{"formula": "K2Ti3Sb2Te2", "sg": "P-3m1, no. 164", "case": "orbitals: K Sb Te Ti", "xc": "r²SCAN+rVV10", "K s contribution to the DOS at the Fermi level of the freestanding layer [%]": 21, "Sb s contribution to the DOS at the Fermi level of the freestanding layer [%]": 0.00, "proportion of antimony p states in the Fermi-level density of states of the isolated monolayer [%]": 2, "Te s contribution to the DOS at the Fermi level of the freestanding layer [%]": 1, "proportion of tellurium p states in the Fermi-level density of states of the isolated monolayer [%]": 4, "Ti s contribution to the DOS at the Fermi level of the freestanding layer [%]": 0.00}